Calculations on Ta3Fe2Ru (space group P4/mmm) with r2SCAN yield a V_zz(Fe) of 1.03 ×10²¹ V/m², a (V_xx − V_yy)/V_zz at the Fe site of 0.00, a V_zz(Ru) of -1.19 ×10²¹ V/m², a (V_xx − V_yy)/V_zz at the Ru site of 0.00, an absolute value of eQV_zz/h at the ruthenium nucleus of 13.3 MHz and a highest ν_NQR(Ru) of 3.98 MHz.

With r2SCAN+rVV10, we obtain for tetragonal TlInCl4 (space group I41/amd) a V_zz(Tl) of -1.74 ×10²¹ V/m², a (V_xx − V_yy)/V_zz at the Tl site of 0.00, a V_zz(In) of -2.99 ×10²¹ V/m², a (V_xx − V_yy)/V_zz at the In site of 0.00, an absolute value of eQV_zz/h at the indium nucleus of 55.8 MHz and a highest ν_NQR(In) of 9.30 MHz.

Calculations on La9Ga4 (space group I4/m) with r2SCAN yield a V_zz(Ga) of 1.55 ×10²¹ V/m², a (V_xx − V_yy)/V_zz at the Ga site of 0.62, an absolute value of eQV_zz/h at the gallium nucleus of 6.41 MHz and a highest ν_NQR(Ga) of 3.40 MHz.

With r2SCAN+rVV10, we obtain for triclinic C11H15NO5 (space group P-1) a V_zz(N) of -10.1 ×10²¹ V/m², a (V_xx − V_yy)/V_zz at the N site of 0.08, an absolute value of eQV_zz/h at the nitrogen nucleus of 5.01 MHz and a highest ν_NQR(N) of 3.86 MHz.

Calculations on monoclinic Tl2NiCl8 (space group C2/m) with r2SCAN+U+rVV10 yield a V_zz(Tl) of -21.0 ×10²¹ V/m², a (V_xx − V_yy)/V_zz at the Tl site of 0.26, a V_zz(Ni) of 0.26 ×10²¹ V/m², a (V_xx − V_yy)/V_zz at the Ni site of 0.51, an absolute value of eQV_zz/h at the nickel nucleus of 1.01 MHz and a highest ν_NQR(Ni) of 0.529 MHz.

Calculations on tetragonal Ac4NiGa3O12 (space group I4/mmm) with r2SCAN+U yield a V_zz(Ni) of 8.79 ×10²¹ V/m², a (V_xx − V_yy)/V_zz at the Ni site of 0.00, an absolute value of eQV_zz/h at the nickel nucleus of 34.4 MHz, a highest ν_NQR(Ni) of 17.2 MHz, a V_zz(Ac) of -2.79 ×10²¹ V/m² and a (V_xx − V_yy)/V_zz at the Ac site of 0.76.

With r2SCAN, we obtain for Hf2ZrCoCu2Al3 (space group Amm2) a V_zz(Hf) of -13.2 ×10²¹ V/m², a (V_xx − V_yy)/V_zz at the Hf site of 0.19, an absolute value of eQV_zz/h at the hafnium nucleus of 1075 MHz, a highest ν_NQR(Hf) of 230 MHz, a V_zz(Zr) of -5.29 ×10²¹ V/m² and a (V_xx − V_yy)/V_zz at the Zr site of 0.44.

Calculations on cubic ZnGa5O8 (space group F-43m) with r2SCAN yield a V_zz(Zn) of 0.00 ×10²¹ V/m².